At the PBEsol level, Ag15P4S16Cl3 (space group I-43d, cubic) (biaxial ε_∥ = -1.5%, (110) plane) (remark: without LO-TO splitting) shows an ω_max(Γ) of 536 cm-1.
According to PBEsol, InZnVF6 (space group P312) (spins ferromagnetic) has a magnetic moment of 0.2 μB/atom.
At the MS2 level, HgTaNi2 (space group P4/mmm, tetragonal) shows a density of electronic states g(E) within roughly 0.2 eV on either side of the Fermi level of 0.428 states/eV per atom and an average Fermi velocity of 4.265 10⁵ m/s.
At the HSE06 level, TiVO4 (space group Pmc21) (remark: doubtful: it includes the strain energy of another functional's geometry) shows a formation energy per atom of -2.8 eV/atom.
At the r2SCAN level, SrY4S5 (space group R-3m, rhombohedral) (remark: doubtful) shows a density of electronic states g(E) within roughly 0.2 eV on either side of the Fermi level of 0.345 states/eV per atom.
At the r2SCAN+rVV10 level, GaAl5N5Sb (space group P3m1, trigonal) shows a mean atomic volume of 13 A^3/atom.
According to PBEsol, Co2Al3 (space group I4/mmm) has a density of electronic states g(E) within roughly 0.2 eV on either side of the Fermi level of 0.450 states/eV per atom, an electron spin polarization in an energy window around E_F of 2.96 %, a G_H of 87.69 GPa, a Hill Young's modulus E_H of 222.5 GPa, a C11 of 243.9 GPa and a C12 of 130.5 GPa.
According to PET-OMat-S (machine-learned potential), WV3C2N2 (space group P-6m2, hexagonal) has a C44 of 173.9 GPa, a Voigt-Reuss-Hill Poisson ratio ν_VRH of 0.257, a polycrystalline longitudinal sound velocity of 8.041 km/s, an aggregate shear-wave velocity V_S of 4.598 km/s and an elastic Debye temperature θ_D of 719.8 K.
According to PET-MAD-S 1.6 (machine-learned potential), BeZn3S4 (space group P-43m) has a frequency of the lowest Γ-point optical mode (negative values denote imaginary frequencies) of 98.51 cm-1.
According to r2SCAN+SOC, 1T-Sc2CCl2 (remark: doubtful) has a reciprocal of the direction-averaged inverse hole effective mass of 1.034 m_e.
At the vdW-DF2 level, magnesite (MgCO3) (space group R-3c, rhombohedral) shows an average electron effective mass of 1.23 m_e.
At the PBEsol level, LaLuO3 (space group P3m1) (+1.5% uniaxial strain along [11-20], other dimensions held) shows a mean distance to the closest neighbouring atom of 2.275 angstrom, a d_min(O–first shell) of 2.140 angstrom and a maximum first-shell O–neighbour separation r_max of 3.094 angstrom.
According to PBEsol, HfZr7C4O (space group R3m, rhombohedral) has a density of electronic states g(E) within roughly 0.4 eV on either side of the Fermi level of 0.407 states/eV per atom, a G_H of 90.84 GPa, a Hill Young's modulus E_H of 229.5 GPa, a C11 of 327.2 GPa, a C12 of 89.70 GPa and a C13 of 88.76 GPa.
According to HSE06, Cs2H2Te (space group C2/c, monoclinic) (biaxial ε_∥ = +2%, (010) plane) has an average electron effective mass of 0.61 m_e.
At the LAK level, GeSeS (space group P4/mbm, tetragonal) (remark: doubtful: it includes the strain energy of another functional's geometry) shows a formation energy per atom of 0.2 eV/atom.
According to HSE06, Li3AuCl4 (space group R3m, rhombohedral) has a mean atomic volume of 22 A^3/atom.
According to rev-vdW-DF2, CoAsS3 (space group C2/m, monoclinic) has a mean atomic volume of 18 A^3/atom.
According to MACE-MPA-0 (machine-learned potential), Sr6AgIn (space group I4/mmm, tetragonal) has a C44 of 12.03 GPa, a Voigt-Reuss-Hill Poisson ratio ν_VRH of 0.265, a polycrystalline longitudinal sound velocity of 2.915 km/s, an aggregate shear-wave velocity V_S of 1.649 km/s and an elastic Debye temperature θ_D of 155.3 K.
According to r2SCAN, Ca2Au2Cu3 (space group C2/m, monoclinic) (-1.2% [001] uniaxial strain) has a calculated bandgap energy of 0.0 eV.
At the PBEsol level, MnFe2Co4Pt2 (space group P3m1, trigonal) shows a magnetic moment of 1.6 μB/atom.
At the r2SCAN0 level, Ba5Sb2OSe (space group P4/mmm, tetragonal) shows a calculated direct band gap of 1.950 eV.
According to CAM-B3LYP, BaYSe2Cl (space group P4/mmm, tetragonal) has a calculated bandgap energy of 4.9 eV.
At the HSE06 level, Ti2IrSi2 (space group P4/mbm) shows a mean atomic volume of 14 A^3/atom.
According to MS0, Ga4SbBi3 (space group R3m, rhombohedral) has a density of electronic states g(E) within roughly 0.2 eV on either side of the Fermi level of 0.083 states/eV per atom.
At the EAM (force field) level, Co3Ni7 (space group Amm2, orthorhombic) shows a frequency of the lowest Γ-point optical mode (negative values denote imaginary frequencies) of 116.7 cm-1.
According to HSE06, Ir3Au5 (space group P4/mmm, tetragonal) (remark: doubtful: it includes the strain energy of another functional's geometry) has a formation energy per atom of 0.5 eV/atom.
At the r2SCAN+rVV10 level, Mn4FePtNi4 (space group P4/m, tetragonal) shows a frequency of the lowest Γ-point optical mode (negative values denote imaginary frequencies) of 93.08 cm-1.
At the PET-OMat-S (machine-learned potential) level, Co3Ni3GeSi5 (space group Pmm2) shows a bulk modulus B_0 of 172 GPa.
At the PET-OMat-S (machine-learned potential) level, Rh8Cu (space group I4/mmm, tetragonal) (remark: without LO-TO splitting) shows an ω_max(Γ) of 213 cm-1.
At the TM level, NaCuBrI (space group P3m1) shows a calculated bandgap energy of 1.5 eV.
In the lab, S (orthorhombic, Fddd) shows a bulk modulus of 7.7 GPa. At the r2SCAN+D3(BJ) level, S (space group C2221) (remark: doubtful: it relaxed to a cell whose proportions differ from the given one's by over 8%) shows a bulk modulus B_0 of 11 GPa.
According to LDA, Cs2KVCl6 (space group Fm-3m) has an electron spin polarization in an energy window around E_F of 100 % and a max. atomic spin moment m_s of 1.768 Bohr magnetons.